Crystal & Symmetry & Case & Method & Input band gap at the HSE06 level [eV] \\
\hline
Ge2TeS2 & Cc & temperature: 600, bands: hse06, carriers: holes, doping: 19 & r2SCAN's bands fitted to HSE06's (without spin-orbit coupling) & 1.89 \\
CuGa₅Te₈ & P-42m & temperature: 600, bands: hse06, carriers: holes, doping: 19 & r2SCAN's bands fitted to HSE06's (without spin-orbit coupling) & 1.02 \\